DFT results

Crystal; Case; Functional; Remark; EB(O 1s) (adsorbate-free surface E_vac = 0, calibrated to one experimental line) [eV]; ΔBE(O 1s) vs. the substrate peak [eV]
silanol-terminated SiO₂ (α-cristobalite, (101) face) with 4.9 single ≡Si–OH sites per nm²; "O atom (in Cl3H2HfO3Si; bonded to Si and Hf) of the adsorbed product of the step Si-O-H* + HfCl4 → Si-O-HfCl3* + HCl (earlier: SiCl4 binds at O-H and loses Cl as HCl, then H2O replaces the grafted group's Cl with OH, releasing HCl (three times)), surface concentration Γ = 0.61 nm⁻²"; PBEsol ΔSCF on r²SCAN+rVV10 geometries; "its lab check passed, but had no case like this; the product may have lower forms"; 537.29; -0.65